First-principles data

VHf₄S₈Se₂ (Cm), 2D slab, 1 monolayer by HISS (remark: doubtful: the reference from which the result counts may be unsound) -> E_vac − E_VBM 6.90 eV